Relaxed structures from a DFT study of Si2Cl6 adsorbed on Co/Si-terminated CoSi(100) precovered with 1.9 (Cp) per nm²

They can include metastable forms and reference structures, such as a clean host or a free molecule. Learned potentials proposed many of the starting structures, and made any amorphous part.

A slab (C15Cl6Co64H15Si66), relaxed in rev-vdW-DF2 with the first 64 atoms held:
166
Lattice="12.4992 0 0 0 12.4992 0 0 0 27.5" pbc="T T F"
Co 0 2.219 6
Co 6.25 2.219 6
Co 3.125 5.344 6
Co 9.374 5.344 6
Co 0 8.469 6
Co 6.25 8.469 6
Co 3.125 11.594 6
Co 9.374 11.594 6
Si 0.983 0 6.055
Si 7.232 0 6.055
Si 4.107 3.125 6.055
Si 10.357 3.125 6.055
Si 0.983 6.25 6.055
Si 7.232 6.25 6.055
Si 4.107 9.374 6.055
Si 10.357 9.374 6.055
Si 4.687 0.58 6.874
Si 10.937 0.58 6.874
Co 2.468 1.562 6.929
Co 8.718 1.562 6.929
Si 1.562 3.704 6.874
Si 7.812 3.704 6.874
Co 5.593 4.687 6.929
Co 11.842 4.687 6.929
Si 4.687 6.829 6.874
Si 10.937 6.829 6.874
Co 2.468 7.812 6.929
Co 8.718 7.812 6.929
Si 1.562 9.954 6.874
Si 7.812 9.954 6.874
Co 5.593 10.937 6.929
Co 11.842 10.937 6.929
Co 4.687 2.468 8.21
Co 10.937 2.468 8.21
Co 1.562 5.593 8.21
Co 7.812 5.593 8.21
Co 4.687 8.718 8.21
Co 10.937 8.718 8.21
Co 1.562 11.842 8.21
Co 7.812 11.842 8.21
Si 0.58 1.562 8.264
Si 6.829 1.562 8.264
Si 3.704 4.687 8.264
Si 9.954 4.687 8.264
Si 0.58 7.812 8.264
Si 6.829 7.812 8.264
Si 3.704 10.937 8.264
Si 9.954 10.937 8.264
Co 5.344 0 9.138
Co 11.594 0 9.138
Si 3.125 0.983 9.084
Si 9.374 0.983 9.084
Co 2.219 3.125 9.138
Co 8.469 3.125 9.138
Si 0 4.107 9.084
Si 6.25 4.107 9.084
Co 5.344 6.25 9.138
Co 11.594 6.25 9.138
Si 3.125 7.232 9.084
Si 9.374 7.232 9.084
Co 2.219 9.374 9.138
Co 8.469 9.374 9.138
Si 0 10.357 9.084
Si 6.25 10.357 9.084
Co 0.013 2.211 10.415
Co 6.262 2.223 10.421
Co 3.14 5.349 10.416
Co 9.401 5.345 10.412
Co 0.022 8.465 10.415
Co 6.273 8.47 10.416
Co 3.139 11.61 10.427
Co 9.391 11.602 10.425
Si 7.236 0.007 10.492
Si 4.099 3.119 10.505
Si 10.352 3.11 10.499
Si 0.988 6.247 10.479
Si 7.248 6.249 10.472
Si 4.108 9.381 10.468
Si 10.366 9.373 10.489
Si 0.985 12.493 10.508
Si 4.688 0.561 11.31
Si 10.949 0.553 11.299
Si 1.576 3.689 11.324
Si 7.837 3.686 11.317
Co 5.59 4.683 11.32
Co 11.845 4.659 11.295
Si 4.705 6.814 11.301
Si 10.95 6.816 11.294
Co 2.484 7.804 11.314
Co 8.727 7.828 11.334
Si 1.577 9.925 11.339
Si 7.83 9.937 11.312
Co 5.606 10.908 11.291
Co 11.865 10.882 11.323
Co 2.469 1.543 11.387
Co 8.72 1.537 11.389
Co 4.704 2.451 12.606
Co 10.958 2.453 12.603
Co 1.604 5.625 12.579
Co 7.866 5.615 12.562
Co 4.746 8.74 12.56
Co 10.974 8.718 12.592
Co 1.598 11.806 12.6
Co 7.847 11.795 12.584
Si 0.601 1.524 12.847
Si 6.844 1.531 12.824
Si 0.599 7.822 12.816
Si 6.858 7.782 12.757
Si 3.715 10.917 12.84
Si 9.954 10.886 12.822
Si 3.728 4.649 12.878
Si 9.976 4.648 12.874
Si 0.059 4.084 13.423
Si 6.32 4.057 13.416
Co 11.595 6.204 13.407
Si 3.238 7.15 13.418
Si 6.296 10.297 13.441
Co 5.378 12.41 13.382
Co 11.614 12.408 13.352
Co 2.187 3.087 13.52
Co 8.438 3.087 13.518
Co 5.376 6.182 13.484
Si 9.483 7.132 13.461
Co 2.295 9.231 13.54
Si 3.241 0.881 13.649
Si 9.489 0.86 13.614
Si 0.088 10.283 13.645
Co 8.399 9.21 13.754
C 1.95 2.249 15.46
C 8.188 2.215 15.453
C 1.827 9.867 15.458
C 9.126 1.064 15.598
C 2.961 1.161 15.647
H 0.883 2.077 15.609
H 7.113 2.102 15.591
Cl 5.917 6.708 15.632
C 0.324 9.95 15.604
C 8.92 3.402 15.693
C 2.611 3.489 15.653
Si 7.688 8.291 15.705
C 2.212 8.515 15.673
Cl 9.316 10.107 15.728
H 2.48 10.716 15.657
H 2.112 4.444 15.815
H 8.485 4.385 15.873
H 8.759 0.105 15.98
C 1.008 7.766 16.027
H 3.219 8.22 15.974
C 12.425 8.596 16.019
H 2.649 0.225 16.124
C 10.363 1.656 16.119
C 4.16 1.855 16.142
C 10.258 3.021 16.113
C 3.97 3.206 16.091
H 11.396 8.308 16.228
H 12.401 10.794 16.167
H 4.709 3.97 16.336
H 0.99 6.701 16.259
H 11.258 1.077 16.354
H 5.088 1.349 16.407
H 11.043 3.73 16.378
Cl 5.646 11.178 16.575
Cl 8.93 6.986 16.827
Si 6.615 9.53 17.435
Cl 5.136 8.494 18.437
Cl 7.877 10.261 18.887

A slab (C15Cl6Co64H15Si66), relaxed in rev-vdW-DF2 with the first 64 atoms held:
166
Lattice="12.4992 0 0 0 12.4992 0 0 0 27.5" pbc="T T F"
Co 0 2.219 6
Co 6.25 2.219 6
Co 3.125 5.344 6
Co 9.374 5.344 6
Co 0 8.469 6
Co 6.25 8.469 6
Co 3.125 11.594 6
Co 9.374 11.594 6
Si 0.983 0 6.055
Si 7.232 0 6.055
Si 4.107 3.125 6.055
Si 10.357 3.125 6.055
Si 0.983 6.25 6.055
Si 7.232 6.25 6.055
Si 4.107 9.374 6.055
Si 10.357 9.374 6.055
Si 4.687 0.58 6.874
Si 10.937 0.58 6.874
Co 2.468 1.562 6.929
Co 8.718 1.562 6.929
Si 1.562 3.704 6.874
Si 7.812 3.704 6.874
Co 5.593 4.687 6.929
Co 11.842 4.687 6.929
Si 4.687 6.829 6.874
Si 10.937 6.829 6.874
Co 2.468 7.812 6.929
Co 8.718 7.812 6.929
Si 1.562 9.954 6.874
Si 7.812 9.954 6.874
Co 5.593 10.937 6.929
Co 11.842 10.937 6.929
Co 4.687 2.468 8.21
Co 10.937 2.468 8.21
Co 1.562 5.593 8.21
Co 7.812 5.593 8.21
Co 4.687 8.718 8.21
Co 10.937 8.718 8.21
Co 1.562 11.842 8.21
Co 7.812 11.842 8.21
Si 0.58 1.562 8.264
Si 6.829 1.562 8.264
Si 3.704 4.687 8.264
Si 9.954 4.687 8.264
Si 0.58 7.812 8.264
Si 6.829 7.812 8.264
Si 3.704 10.937 8.264
Si 9.954 10.937 8.264
Co 5.344 0 9.138
Co 11.594 0 9.138
Si 3.125 0.983 9.084
Si 9.374 0.983 9.084
Co 2.219 3.125 9.138
Co 8.469 3.125 9.138
Si 0 4.107 9.084
Si 6.25 4.107 9.084
Co 5.344 6.25 9.138
Co 11.594 6.25 9.138
Si 3.125 7.232 9.084
Si 9.374 7.232 9.084
Co 2.219 9.374 9.138
Co 8.469 9.374 9.138
Si 0 10.357 9.084
Si 6.25 10.357 9.084
Co 0.012 2.218 10.42
Co 6.263 2.227 10.42
Co 3.147 5.348 10.417
Co 9.395 5.359 10.425
Co 0.018 8.467 10.417
Co 6.269 8.476 10.42
Co 3.141 11.586 10.411
Co 9.394 11.59 10.417
Si 7.231 0.008 10.47
Si 4.109 3.112 10.495
Si 10.362 3.131 10.479
Si 0.987 6.251 10.488
Si 7.235 6.266 10.492
Si 4.108 9.358 10.49
Si 10.366 9.361 10.495
Si 0.987 12.496 10.492
Si 4.698 0.545 11.343
Si 10.938 0.571 11.317
Co 2.481 1.516 11.316
Co 8.722 1.549 11.284
Si 1.581 3.693 11.277
Si 7.819 3.69 11.294
Co 5.594 4.673 11.341
Co 11.862 4.677 11.321
Si 10.956 6.803 11.345
Co 2.477 7.773 11.326
Si 1.561 9.949 11.284
Si 7.83 9.936 11.305
Co 5.593 10.924 11.322
Co 11.845 10.956 11.337
Si 4.708 6.798 11.35
Co 8.723 7.798 11.366
Co 4.702 2.43 12.59
Co 10.958 2.451 12.581
Co 1.635 5.611 12.593
Co 7.856 5.589 12.573
Co 4.712 8.691 12.583
Co 10.96 8.687 12.602
Co 1.593 11.862 12.607
Co 7.858 11.876 12.56
Si 0.574 1.5 12.81
Si 3.733 4.664 12.847
Si 9.975 4.685 12.802
Si 0.589 7.766 12.845
Si 3.716 10.931 12.822
Si 9.986 10.908 12.762
Si 6.838 1.52 12.873
Si 6.857 7.765 12.897
Co 2.192 3.073 13.347
Si 9.388 0.97 13.445
Co 8.467 3.078 13.407
Si 0.11 4.011 13.423
Co 2.193 9.349 13.352
Si 6.351 10.25 13.41
Si 6.353 3.998 13.453
Co 11.65 6.103 13.546
Co 8.495 9.339 13.463
Si 0.074 10.265 13.461
Co 5.415 12.33 13.544
Si 3.17 0.935 13.603
Co 5.41 6.096 13.557
Si 3.175 7.21 13.587
Si 9.417 7.155 13.653
Co 11.501 12.377 13.737
C 4.495 12.178 15.445
C 4.468 5.974 15.452
C 11.111 6.704 15.46
C 3.377 0.666 15.589
H 4.303 4.915 15.649
C 11.581 5.372 15.645
C 9.603 6.685 15.588
C 3.36 6.981 15.58
Cl 8.907 10.018 15.616
H 4.34 11.113 15.617
C 5.713 0.37 15.67
Cl 12.374 0.85 15.71
C 5.693 6.662 15.66
H 11.689 7.6 15.689
Si 10.566 11.72 15.692
H 6.647 6.185 15.875
H 6.676 12.399 15.867
H 2.418 0.344 16.008
C 10.427 4.533 15.972
H 0.099 5.131 15.957
C 9.294 5.294 15.955
H 2.402 6.679 16.02
C 5.385 8.028 16.045
C 5.387 1.727 16.07
C 4.027 1.887 16.079
H 8.29 4.915 16.146
C 4.028 8.201 16.054
H 10.483 3.464 16.184
H 9.146 7.481 16.191
H 6.127 2.485 16.327
H 3.483 2.802 16.32
H 6.132 8.784 16.291
H 3.504 9.127 16.286
Cl 9.243 0.556 16.692
Cl 0.957 9.831 16.795
Si 11.714 10.723 17.52
Cl 10.672 9.208 18.46
Cl 12.261 12.05 18.991

A slab (C15Cl6Co64H15Si66), relaxed in rev-vdW-DF2 with the first 64 atoms held:
166
Lattice="12.4992 0 0 0 12.4992 0 0 0 27.5" pbc="T T F"
Co 0 2.219 6
Co 6.25 2.219 6
Co 3.125 5.344 6
Co 9.374 5.344 6
Co 0 8.469 6
Co 6.25 8.469 6
Co 3.125 11.594 6
Co 9.374 11.594 6
Si 0.983 0 6.055
Si 7.232 0 6.055
Si 4.107 3.125 6.055
Si 10.357 3.125 6.055
Si 0.983 6.25 6.055
Si 7.232 6.25 6.055
Si 4.107 9.374 6.055
Si 10.357 9.374 6.055
Si 4.687 0.58 6.874
Si 10.937 0.58 6.874
Co 2.468 1.562 6.929
Co 8.718 1.562 6.929
Si 1.562 3.704 6.874
Si 7.812 3.704 6.874
Co 5.593 4.687 6.929
Co 11.842 4.687 6.929
Si 4.687 6.829 6.874
Si 10.937 6.829 6.874
Co 2.468 7.812 6.929
Co 8.718 7.812 6.929
Si 1.562 9.954 6.874
Si 7.812 9.954 6.874
Co 5.593 10.937 6.929
Co 11.842 10.937 6.929
Co 4.687 2.468 8.21
Co 10.937 2.468 8.21
Co 1.562 5.593 8.21
Co 7.812 5.593 8.21
Co 4.687 8.718 8.21
Co 10.937 8.718 8.21
Co 1.562 11.842 8.21
Co 7.812 11.842 8.21
Si 0.58 1.562 8.264
Si 6.829 1.562 8.264
Si 3.704 4.687 8.264
Si 9.954 4.687 8.264
Si 0.58 7.812 8.264
Si 6.829 7.812 8.264
Si 3.704 10.937 8.264
Si 9.954 10.937 8.264
Co 5.344 0 9.138
Co 11.594 0 9.138
Si 3.125 0.983 9.084
Si 9.374 0.983 9.084
Co 2.219 3.125 9.138
Co 8.469 3.125 9.138
Si 0 4.107 9.084
Si 6.25 4.107 9.084
Co 5.344 6.25 9.138
Co 11.594 6.25 9.138
Si 3.125 7.232 9.084
Si 9.374 7.232 9.084
Co 2.219 9.374 9.138
Co 8.469 9.374 9.138
Si 0 10.357 9.084
Si 6.25 10.357 9.084
Co 0.009 2.22 10.421
Co 6.274 2.224 10.422
Co 9.404 5.342 10.414
Co 3.136 5.35 10.413
Co 0.019 8.461 10.412
Co 6.271 8.469 10.416
Co 3.14 11.602 10.419
Co 9.39 11.605 10.426
Si 7.244 0.008 10.491
Si 4.108 3.132 10.485
Si 10.354 3.113 10.517
Si 0.98 6.234 10.49
Si 7.251 6.253 10.469
Si 4.107 9.381 10.47
Si 10.364 9.374 10.494
Si 0.979 12.49 10.494
Si 4.699 0.564 11.289
Si 10.944 0.568 11.302
Co 2.471 1.546 11.339
Si 1.573 3.67 11.344
Si 7.844 3.691 11.322
Co 11.847 4.639 11.341
Co 5.59 4.694 11.302
Si 4.698 6.817 11.3
Si 10.949 6.822 11.286
Co 2.474 7.799 11.326
Co 8.73 7.834 11.333
Si 1.577 9.919 11.339
Si 7.823 9.942 11.317
Co 5.602 10.912 11.285
Co 11.857 10.888 11.319
Co 8.734 1.546 11.4
Co 4.742 2.474 12.583
Co 10.963 2.466 12.639
Co 1.586 5.565 12.574
Co 7.866 5.621 12.561
Co 4.737 8.736 12.563
Co 10.982 8.743 12.609
Co 1.59 11.806 12.578
Co 7.837 11.801 12.586
Si 6.859 1.52 12.8
Si 0.602 7.804 12.826
Si 6.858 7.788 12.757
Si 9.946 10.906 12.83
Si 0.597 1.558 12.852
Si 3.726 4.65 12.866
Si 9.964 4.636 12.892
Si 3.719 10.888 12.858
Co 11.615 12.432 13.342
Si 3.237 0.867 13.445
Si 6.3 4.088 13.392
Co 11.584 6.217 13.357
Si 3.226 7.12 13.423
Si 9.484 7.139 13.448
Si 6.282 10.317 13.448
Co 5.34 12.43 13.384
Co 2.309 2.973 13.528
Co 5.375 6.189 13.477
Co 2.303 9.21 13.54
Co 8.367 3.098 13.567
Si 0.066 4.071 13.607
Si 0.069 10.306 13.599
Si 9.508 0.877 13.661
Co 8.392 9.22 13.749
H 6.824 1.748 15.362
C 7.875 2.045 15.357
C 1.484 2.889 15.455
C 1.419 9.088 15.454
C 8.962 1.041 15.586
C 2.7 3.599 15.635
C 0.369 3.881 15.594
Cl 5.88 6.749 15.631
H 1.285 8.024 15.646
C 0.287 10.059 15.591
H 1.337 1.832 15.678
Si 7.67 8.286 15.689
C 2.625 9.806 15.663
Cl 9.33 10.081 15.723
H 3.67 3.137 15.816
C 8.345 3.313 15.779
H 8.688 0.042 15.947
H 3.595 9.35 15.858
H 11.933 3.557 16.049
H 7.73 4.194 15.961
C 2.377 4.962 16.019
C 1.017 5.114 16.046
H 11.833 9.726 16.013
C 2.28 11.16 16.05
C 0.916 11.295 16.062
C 9.995 1.796 16.314
H 3.118 5.724 16.263
H 0.471 6.03 16.282
H 3.007 11.931 16.302
H 0.36 12.206 16.293
C 9.641 3.116 16.39
H 10.934 1.361 16.658
Cl 8.929 6.936 16.739
Cl 6.008 11.401 16.699
H 10.208 3.923 16.853
Si 6.709 9.578 17.45
Cl 5.074 8.69 18.353
Cl 8.029 10.008 18.97

A slab (C15Cl6Co64H15Si66), relaxed in rev-vdW-DF2 with the first 64 atoms held:
166
Lattice="12.4992 0 0 0 12.4992 0 0 0 27.5" pbc="T T F"
Co 0 2.219 6
Co 6.25 2.219 6
Co 3.125 5.344 6
Co 9.374 5.344 6
Co 0 8.469 6
Co 6.25 8.469 6
Co 3.125 11.594 6
Co 9.374 11.594 6
Si 0.983 0 6.055
Si 7.232 0 6.055
Si 4.107 3.125 6.055
Si 10.357 3.125 6.055
Si 0.983 6.25 6.055
Si 7.232 6.25 6.055
Si 4.107 9.374 6.055
Si 10.357 9.374 6.055
Si 4.687 0.58 6.874
Si 10.937 0.58 6.874
Co 2.468 1.562 6.929
Co 8.718 1.562 6.929
Si 1.562 3.704 6.874
Si 7.812 3.704 6.874
Co 5.593 4.687 6.929
Co 11.842 4.687 6.929
Si 4.687 6.829 6.874
Si 10.937 6.829 6.874
Co 2.468 7.812 6.929
Co 8.718 7.812 6.929
Si 1.562 9.954 6.874
Si 7.812 9.954 6.874
Co 5.593 10.937 6.929
Co 11.842 10.937 6.929
Co 4.687 2.468 8.21
Co 10.937 2.468 8.21
Co 1.562 5.593 8.21
Co 7.812 5.593 8.21
Co 4.687 8.718 8.21
Co 10.937 8.718 8.21
Co 1.562 11.842 8.21
Co 7.812 11.842 8.21
Si 0.58 1.562 8.264
Si 6.829 1.562 8.264
Si 3.704 4.687 8.264
Si 9.954 4.687 8.264
Si 0.58 7.812 8.264
Si 6.829 7.812 8.264
Si 3.704 10.937 8.264
Si 9.954 10.937 8.264
Co 5.344 0 9.138
Co 11.594 0 9.138
Si 3.125 0.983 9.084
Si 9.374 0.983 9.084
Co 2.219 3.125 9.138
Co 8.469 3.125 9.138
Si 0 4.107 9.084
Si 6.25 4.107 9.084
Co 5.344 6.25 9.138
Co 11.594 6.25 9.138
Si 3.125 7.232 9.084
Si 9.374 7.232 9.084
Co 2.219 9.374 9.138
Co 8.469 9.374 9.138
Si 0 10.357 9.084
Si 6.25 10.357 9.084
Co 0.013 2.211 10.415
Co 6.262 2.223 10.421
Co 3.14 5.349 10.416
Co 9.401 5.345 10.412
Co 0.022 8.465 10.414
Co 6.273 8.47 10.416
Co 3.139 11.609 10.427
Co 9.39 11.602 10.425
Si 7.236 0.007 10.492
Si 4.099 3.119 10.505
Si 10.352 3.11 10.499
Si 0.988 6.247 10.479
Si 7.248 6.249 10.472
Si 4.108 9.38 10.467
Si 10.366 9.372 10.489
Si 0.984 12.493 10.508
Si 4.688 0.561 11.309
Si 10.949 0.553 11.299
Si 1.576 3.689 11.324
Si 7.837 3.685 11.317
Co 5.59 4.682 11.321
Co 11.845 4.659 11.295
Si 4.705 6.813 11.301
Si 10.95 6.816 11.294
Co 2.484 7.804 11.314
Co 8.727 7.827 11.334
Si 1.577 9.925 11.339
Si 7.831 9.937 11.313
Co 5.606 10.908 11.29
Co 11.865 10.882 11.323
Co 2.469 1.543 11.387
Co 8.719 1.537 11.388
Co 4.705 2.451 12.606
Co 10.959 2.453 12.603
Co 1.605 5.625 12.579
Co 7.866 5.614 12.562
Co 4.746 8.739 12.559
Co 10.974 8.717 12.591
Co 1.597 11.806 12.6
Co 7.847 11.794 12.584
Si 0.601 1.524 12.848
Si 6.844 1.531 12.824
Si 0.599 7.822 12.815
Si 6.858 7.782 12.758
Si 3.714 10.916 12.838
Si 9.953 10.885 12.822
Si 3.728 4.649 12.879
Si 9.977 4.648 12.874
Si 0.06 4.083 13.424
Si 6.321 4.057 13.417
Co 11.595 6.203 13.407
Si 3.238 7.15 13.418
Si 6.296 10.296 13.44
Co 5.377 12.41 13.381
Co 11.613 12.408 13.352
Co 2.188 3.086 13.52
Co 8.439 3.087 13.519
Co 5.376 6.182 13.485
Si 9.483 7.132 13.461
Co 2.295 9.231 13.541
Si 3.24 0.88 13.648
Si 9.488 0.859 13.613
Si 0.086 10.282 13.644
Co 8.399 9.21 13.754
C 1.954 2.249 15.462
C 8.19 2.216 15.455
C 1.823 9.869 15.457
C 9.123 1.061 15.597
C 2.96 1.156 15.646
H 0.887 2.082 15.612
H 7.114 2.108 15.594
Cl 5.912 6.712 15.632
C 0.32 9.946 15.602
C 8.928 3.4 15.695
C 2.622 3.485 15.655
Si 7.691 8.295 15.708
C 2.215 8.519 15.673
Cl 9.316 10.104 15.729
H 2.471 10.721 15.655
H 2.129 4.442 15.818
H 8.497 4.384 15.875
H 8.753 0.102 15.977
C 1.014 7.764 16.027
H 3.223 8.229 15.975
C 12.426 8.589 16.018
H 2.644 0.221 16.121
C 10.363 1.646 16.118
C 4.163 1.842 16.141
C 10.264 3.012 16.113
C 3.98 3.195 16.091
H 11.399 8.297 16.226
H 12.394 10.787 16.167
H 4.723 3.955 16.336
H 1 6.699 16.259
H 11.256 1.063 16.351
H 5.088 1.331 16.404
H 11.053 3.717 16.378
Cl 5.552 11.11 16.565
Cl 8.928 6.986 16.83
Si 6.601 9.518 17.439
Cl 5.184 8.438 18.483
Cl 7.85 10.331 18.858

A slab (C15Cl6Co64H15Si66), relaxed in rev-vdW-DF2 with the first 64 atoms held:
166
Lattice="12.4992 0 0 0 12.4992 0 0 0 27.5" pbc="T T F"
Co 0 2.219 6
Co 6.25 2.219 6
Co 3.125 5.344 6
Co 9.374 5.344 6
Co 0 8.469 6
Co 6.25 8.469 6
Co 3.125 11.594 6
Co 9.374 11.594 6
Si 0.983 0 6.055
Si 7.232 0 6.055
Si 4.107 3.125 6.055
Si 10.357 3.125 6.055
Si 0.983 6.25 6.055
Si 7.232 6.25 6.055
Si 4.107 9.374 6.055
Si 10.357 9.374 6.055
Si 4.687 0.58 6.874
Si 10.937 0.58 6.874
Co 2.468 1.562 6.929
Co 8.718 1.562 6.929
Si 1.562 3.704 6.874
Si 7.812 3.704 6.874
Co 5.593 4.687 6.929
Co 11.842 4.687 6.929
Si 4.687 6.829 6.874
Si 10.937 6.829 6.874
Co 2.468 7.812 6.929
Co 8.718 7.812 6.929
Si 1.562 9.954 6.874
Si 7.812 9.954 6.874
Co 5.593 10.937 6.929
Co 11.842 10.937 6.929
Co 4.687 2.468 8.21
Co 10.937 2.468 8.21
Co 1.562 5.593 8.21
Co 7.812 5.593 8.21
Co 4.687 8.718 8.21
Co 10.937 8.718 8.21
Co 1.562 11.842 8.21
Co 7.812 11.842 8.21
Si 0.58 1.562 8.264
Si 6.829 1.562 8.264
Si 3.704 4.687 8.264
Si 9.954 4.687 8.264
Si 0.58 7.812 8.264
Si 6.829 7.812 8.264
Si 3.704 10.937 8.264
Si 9.954 10.937 8.264
Co 5.344 0 9.138
Co 11.594 0 9.138
Si 3.125 0.983 9.084
Si 9.374 0.983 9.084
Co 2.219 3.125 9.138
Co 8.469 3.125 9.138
Si 0 4.107 9.084
Si 6.25 4.107 9.084
Co 5.344 6.25 9.138
Co 11.594 6.25 9.138
Si 3.125 7.232 9.084
Si 9.374 7.232 9.084
Co 2.219 9.374 9.138
Co 8.469 9.374 9.138
Si 0 10.357 9.084
Si 6.25 10.357 9.084
Co 0.012 2.222 10.421
Co 6.26 2.214 10.419
Co 3.137 5.34 10.422
Co 9.386 5.347 10.418
Co 0.017 8.477 10.421
Co 6.262 8.478 10.425
Co 3.144 11.596 10.419
Co 9.4 11.6 10.42
Si 0.984 0.001 10.491
Si 7.237 0.01 10.488
Si 4.106 3.112 10.493
Si 10.355 3.115 10.492
Si 0.981 6.254 10.487
Si 7.232 6.251 10.494
Si 4.112 9.377 10.494
Si 10.363 9.369 10.492
Si 4.702 0.554 11.345
Co 2.473 1.522 11.322
Co 8.724 1.536 11.321
Si 1.569 3.696 11.283
Si 7.806 3.704 11.282
Co 5.603 4.663 11.302
Co 11.843 4.675 11.333
Si 4.693 6.82 11.304
Si 10.954 6.8 11.344
Co 2.485 7.778 11.301
Co 8.729 7.776 11.318
Si 1.579 9.935 11.296
Si 7.832 9.954 11.278
Co 5.61 10.937 11.336
Co 11.86 10.928 11.345
Si 10.955 0.553 11.351
Co 4.701 2.448 12.59
Co 10.948 2.445 12.59
Co 1.612 5.618 12.593
Co 7.862 5.626 12.61
Co 4.735 8.735 12.608
Co 10.96 8.692 12.583
Co 1.626 11.845 12.596
Co 7.884 11.879 12.592
Si 9.976 4.678 12.821
Si 6.865 7.798 12.847
Si 3.733 10.925 12.828
Si 9.996 10.936 12.832
Si 0.585 1.513 12.859
Si 6.833 1.53 12.858
Si 3.741 4.665 12.858
Si 0.593 7.766 12.871
Co 2.202 3.095 13.348
Co 8.48 9.351 13.342
Co 8.434 3.114 13.351
Si 0.102 4.003 13.439
Si 6.328 4.056 13.446
Co 5.339 6.197 13.408
Co 2.227 9.303 13.389
Si 6.393 10.285 13.436
Si 3.221 7.189 13.463
Si 0.12 10.244 13.459
Si 3.163 0.959 13.585
Si 9.409 0.98 13.585
Co 11.65 6.098 13.55
Si 9.428 7.203 13.58
Co 5.401 12.345 13.558
Co 11.661 12.34 13.566
C 10.709 5.948 15.444
C 4.424 12.178 15.438
C 10.679 12.181 15.439
C 3.342 0.712 15.574
C 9.588 0.703 15.572
H 10.561 4.883 15.622
C 9.583 6.932 15.571
H 4.226 11.12 15.611
H 10.495 11.121 15.614
C 5.664 0.33 15.669
C 11.913 0.345 15.675
C 11.92 6.655 15.672
H 0.386 6.192 15.877
H 0.349 12.334 15.903
H 6.596 12.311 15.891
H 2.382 0.421 16.014
H 8.625 0.403 15.998
H 8.616 6.605 15.971
C 5.385 1.698 16.07
C 11.618 1.708 16.084
C 4.035 1.912 16.066
C 10.264 1.904 16.08
C 11.578 8.009 16.069
C 10.217 8.158 16.068
H 6.148 2.441 16.306
H 12.372 2.455 16.336
H 9.747 2.838 16.305
H 3.538 2.862 16.267
H 12.307 8.783 16.312
H 9.668 9.074 16.288
Cl 5.9 8.574 16.51
Cl 7.993 10.732 18.004
Si 6.384 9.483 18.286
Cl 4.789 10.582 18.947
Cl 8.607 6.83 19.165
Si 6.956 7.833 19.841
Cl 5.39 6.528 20.033
Cl 7.368 8.695 21.651
